formula, case, functional, length of the newly formed Si-P bond in the product [Å], length of the newly formed Si-In bond in the product [Å]
clean (110) surface of InP, "reaction Si2Cl6 → SiCl3* + SiCl3* (dissociative adsorption; SiCl3 = trichlorosilyl), 1.47 nm² surface cell", r²SCAN+rVV10, 2.20, 2.62